Simulation summary

DD-PBE0 on HSE06 geometries gives Y on Hf's site next to a vacancy of O in monoclinic HfO2 [P21/c] (charge 0, spin 1/2, on the O site with 3 Hf at a mean 2.08 Å, about C1 symmetry, nucleus: O with 3 Hf at 2.05 to 2.11 Å, 2.11 Å from the atom with the most spin) a ¹⁷O Fermi contact term of -5.49 MHz, an A_dip(¹⁷O) (A∥ = A_iso + 2A_dip) of -3.24 MHz and a local spin population from Voronoi analysis of 0.050 electrons. r²SCAN on HSE06 geometries predicts that an O self-interstitial (O_{i}) in monoclinic zirconia [P21/c] (charge -1, spin 1/2, about C1 symmetry, nucleus: O with 3 Zr at 2.06 to 2.12 Å, 4.46 Å from the atom with the most spin) (remark: this charge is never the stable one; in a test radical the isotropic part was over 25% off the all-electron value) has a ¹⁷O Fermi contact term of -6.66 MHz and an A_dip(¹⁷O) (A∥ = A_iso + 2A_dip) of -3.72 MHz. DFT-HSE06 predicts that Al on Si's site next to interstitial Cu in α-quartz SiO2 [P3221] (charge +1, spin 1/2, about C1 symmetry, nucleus: O with 2 Si at 1.63 to 1.64 Å, 2.62 Å from the atom with the most spin) has a ¹⁷O Fermi contact term of -11.5 MHz, an A_dip(¹⁷O) (A∥ = A_iso + 2A_dip) of -2.67 MHz, a ¹⁷O NQCC of -4.94 MHz, an EFG asymmetry parameter η of 0.70, a local spin population from Voronoi analysis of 0.013 electrons and a PAW-sphere s spin population of the atom of 0.001 electrons. DD-PBE0 on HSE06 geometries predicts that the O–O complex (O_{i}–O_{i}) in corundum (alumina) (charge +1, spin 1/2, about C1 symmetry, nucleus: O with 4 Al at 1.84 to 2.05 Å, 2.25 Å from the atom with the most spin) has a ¹⁷O Fermi contact term of -26.7 MHz, an A_dip(¹⁷O) (A∥ = A_iso + 2A_dip) of -15.3 MHz, a ¹⁷O NQCC of 2.15 MHz and a local spin population from Voronoi analysis of 0.083 electrons. DD-PBE0 on HSE06 geometries predicts that the Hf–O complex (Hf_{In}–O_{i}) in IGZO [P2/m] (Ga and Zn ordered in rows, charge +2, spin 1/2, on the In site with 6 O at a mean 2.19 Å, about Cs symmetry, nucleus: O with 1 O at 1.32 Å and 2 In at 2.26 to 2.27 Å, part of the defect, 1.32 Å from the atom with the most spin) has a ¹⁷O Fermi contact term of -31.2 MHz, an A_dip(¹⁷O) (A∥ = A_iso + 2A_dip) of -70.2 MHz, a ¹⁷O NQCC of 15.4 MHz and a local spin population from Voronoi analysis of 0.385 electrons. PBEsol on HSE06 geometries predicts that a Ga-on-Hf substitution (GaHf) in ordered Hf0.5Zr0.5O2 [Pc] (polar orthorhombic phase, Hf and Zr in alternate (001) planes, charge -2, spin 1/2, about C1 symmetry, nucleus: O with 1 Ga at 1.96 Å, 1 Hf at 2.07 Å and 1 Zr at 2.09 Å, 1.96 Å from the atom with the most spin) (remark: this charge is never the stable one) has a ¹⁷O Fermi contact term of -80.3 MHz, an A_dip(¹⁷O) (A∥ = A_iso + 2A_dip) of -8.79 MHz and a local spin population from Voronoi analysis of 0.065 electrons. r²SCAN on HSE06 geometries gives a Fe-on-Ti substitution (FeTi) in anatase (titanium dioxide) (charge +1, spin 3/2, about D2d symmetry, nucleus: O with 3 Ti at 1.93 to 1.98 Å, 3.87 Å from the atom with the most spin, mean of 8 alike) (remark: a lower, rearranged state exists; in a test radical the isotropic part was over 25% off the all-electron value) a ¹⁷O Fermi contact term of -0.37 MHz and an A_dip(¹⁷O) (A∥ = A_iso + 2A_dip) of -0.35 MHz. r²SCAN on HSE06 geometries predicts that the F–O complex (F_{i}–O_{i}) in diamond cubic silicon [Fd-3m] (charge 0, spin 1/2, about Cs symmetry, nucleus: O with 2 Si at 1.61 to 1.65 Å, part of the defect, 3.42 Å from the atom with the most spin) (remark: this charge is never the stable one; in a test radical the isotropic part was over 25% off the all-electron value) has a ¹⁷O Fermi contact term of -3.04 MHz and an A_dip(¹⁷O) (A∥ = A_iso + 2A_dip) of -0.46 MHz. DFT-HSE06 predicts that a N-on-O substitution (NO) in zincite (zinc oxide) (charge 0, spin 1/2, about Cs symmetry, nucleus: O with 4 Zn at 1.97 to 1.99 Å, 3.21 Å from the atom with the most spin, mean of 4 alike) (remark: its structure isn't quite that of the measured centre) has a ¹⁷O Fermi contact term of -2.53 MHz, an A_dip(¹⁷O) (A∥ = A_iso + 2A_dip) of -2.58 MHz, a ¹⁷O NQCC of 0.16 MHz, an EFG asymmetry parameter η of 0.44, a local spin population from Voronoi analysis of 0.013 electrons and a site-projected net spin of p character (PAW sphere) of 0.012 electrons. PBEsol on HSE06 geometries gives the vacancy–vacancy complex (VN–VSi) in disilicon dinitride oxide [Cmc21] (charge +1, spin 1, about C1 symmetry, nucleus: O with 2 Si at 1.62 to 1.63 Å, 2.62 Å from the atom with the most spin) a ¹⁷O Fermi contact term of -1.37 MHz, an A_dip(¹⁷O) (A∥ = A_iso + 2A_dip) of -5.09 MHz, a ¹⁷O NQCC of -4.78 MHz and a local spin population from Voronoi analysis of 0.059 electrons. DD-PBE0 on HSE06 geometries predicts that C on O's site in beta-Ga2O3 [C2/m] (charge +1, spin 1/2, on the O site with 3 Ga at a mean 1.87 Å, about Cs symmetry, nucleus: O with 4 Ga at 1.91 to 2.07 Å, 2.73 Å from the atom with the most spin, mean of 2 alike) (remark: this charge is never the stable one) has a ¹⁷O Fermi contact term of -8.75 MHz, an A_dip(¹⁷O) (A∥ = A_iso + 2A_dip) of -4.79 MHz, a ¹⁷O NQCC of -1.78 MHz and a local spin population from Voronoi analysis of 0.027 electrons. PBEsol on HSE06 geometries predicts that the O–O complex (O_{C}–O_{i}) in 4H-silicon carbide (4H polytype, charge +1, spin 1/2, on the hexagonal site of C, about Cs symmetry, nucleus: O with 1 C at 1.43 Å and 1 Si at 1.59 Å, part of the defect, 2.39 Å from the atom with the most spin) (remark: this charge is never the stable one) has a ¹⁷O Fermi contact term of -27.8 MHz, an A_dip(¹⁷O) (A∥ = A_iso + 2A_dip) of -3.29 MHz, a ¹⁷O NQCC of -7.87 MHz and a local spin population from Voronoi analysis of 0.028 electrons. DFT-HSE06 gives the Ga–vacancy complex (GaIn–VIn) in bixbyite indium oxide (charge 0, spin 1/2, on the In site with 6 O at a mean 2.19 Å and the In site with 6 O at a mean 2.19 Å, about C1 symmetry, nucleus: O with 1 O at 1.31 Å and 2 In at 2.45 to 2.49 Å, with the most spin) a ¹⁷O Fermi contact term of -51.8 MHz, an A_dip(¹⁷O) (A∥ = A_iso + 2A_dip) of -86.9 MHz, a local spin population from Voronoi analysis of 0.497 electrons, a PAW-sphere s spin population of the atom of 0.009 electrons and a site-projected net spin of p character (PAW sphere) of 0.414 electrons. DFT-HSE06 gives a H interstitial (H_{i}) in magnesium oxide [Fm-3m] (charge 0, spin 1/2, about Td symmetry, nucleus: O with 1 H at 1.93 Å and 6 Mg at 2.06 to 2.19 Å, 1.93 Å from the atom with the most spin, mean of 4 alike) (remark: this charge is never the stable one) a ¹⁷O Fermi contact term of -86.0 MHz, an A_dip(¹⁷O) (A∥ = A_iso + 2A_dip) of -19.0 MHz, a ¹⁷O NQCC of -0.36 MHz, an EFG asymmetry parameter η of 0.00, a local spin population from Voronoi analysis of 0.112 electrons and a PAW-sphere s spin population of the atom of 0.010 electrons. r²SCAN on HSE06 geometries gives an Al-on-Ti substitution (AlTi) in antiferrodistortive strontium titanate (charge +1, spin 1, about C1 symmetry, nucleus: O with 2 Ti at 1.96 Å and 2 Sr at 2.62 to 2.71 Å, 2.71 Å from the atom with the most spin, mean of 2 alike) (remark: some of the distortion may be the host's own; in a test radical the isotropic part was over 25% off the all-electron value) a ¹⁷O Fermi contact term of -5.92 MHz and an A_dip(¹⁷O) (A∥ = A_iso + 2A_dip) of -5.90 MHz. r²SCAN on HSE06 geometries gives a F-on-O substitution (FO) in cubic yttrium oxide (charge 0, spin 1/2, about C1 symmetry, nucleus: O with 4 Y at 2.21 to 2.29 Å, 2.21 Å from the atom with the most spin) (remark: this charge is never the stable one; in a test radical the isotropic part was over 25% off the all-electron value) a ¹⁷O Fermi contact term of -15.0 MHz and an A_dip(¹⁷O) (A∥ = A_iso + 2A_dip) of -3.90 MHz.